compound	system	method	remark	core-level In 3d binding-energy shift (relative to its element's mean in the defect-free film) [eV]
amorphous form of InGaZnO4	In atom (with a share of the trapped electrons; neighbours O at 2.13, 2.15, 2.24, 2.31 and 2.52 Å; nearest metal In at 2.87 Å; 5.05 Å from the defect) at interstitial H (charge -1; as a hydroxyl; nearest metals Ga at 2.4 Å, Ga at 2.4 Å, Zn at 2.6 Å, Zn at 3.1 Å and Zn at 3.1 Å)	LAK ΔSCF on r2SCAN geometries	not checked against measurements; a learned potential made the glass; metals trap two of the electrons, and in HSE06 such forms are almost never as stable as charge +1; includes a lasting rearrangement of the glass; without the cell's charged background, about 0.2 eV higher per unit of positive charge	-0.19